Calculated properties

Calculations on the gas-phase dissociative ionization e⁻ + Ge(OH)(dmap) → Ge(OH) + dmap⁺ (rearranged) + 2 e⁻ (dmap: 1-dimethylamino-2-propoxo) with ωB97M-V//ωB97X-D3(BJ) (remark: not checked against measurements) yield a thermochemical threshold at 0 K of 9.22 eV.
Calculations on the cleavage of the Si–N bond of the silicon nitride cluster model SiF3-NHSiH3 by HCl in aqueous solution (3 further explicit waters, etchant at 1 mol/L, its parts already together, associative path) with DLPNO-CCSD(T)/CBS//B3LYP-D4 plus ωB97M-V/SMD solvation (remark: this method missed its lab check) yield a free energy of the pre-reaction complex with respect to the isolated reactants at 25 °C of 25.6 kJ mol⁻¹, a Gibbs free energy change at 25 °C from the separated reactants to transition state 1 (Si-O bond-forming step) of 39.8 kJ mol⁻¹, a ΔG of the first intermediate (adduct) vs. separated reactants at 25 °C of 35.1 kJ mol⁻¹, a relative Gibbs energy of TS2 (2 H transfers, 25 °C, separated reactants = 0) of 47.1 kJ mol⁻¹, a Gibbs free energy of the second intermediate (adduct) relative to the separated reactants at 25 °C of -9.8 kJ mol⁻¹ and a Gibbs energy of the third transition state relative to the separated reactants (Si-Cl forms and Si-N breaks, 25 °C) of 43.7 kJ/mol.
Calculations on solid Ga(hfac)3 (molecular crystal, space group P21/c, 4 formula units per primitive cell, hypothetical packing copied from the Cr analogue) with r2SCAN-D4//rev-vdW-DF2 (remark: the same calculation in rev-vdW-DF2 missed its lab check on differences between like compounds) yield a sublimation energy at 0 K without ZPE of 127.5 kJ mol⁻¹, a subl. enthalpy (298 K) of 121.9 kJ mol⁻¹ and a static sublimation energy (D4 dispersion term only) of 78.4 kJ mol⁻¹.
Calculations on the gas-phase dissociative ionization e⁻ + Ir(MeCp)(cod) → Ir(cod) + MeCp⁺ + 2 e⁻ (cod: 1,5-cyclooctadiene) with r2SCAN-D4//ωB97X-D3(BJ) (remark: not checked against measurements; a ground state's spin is unsure) yield a thermochemical threshold at 0 K of 12.58 eV.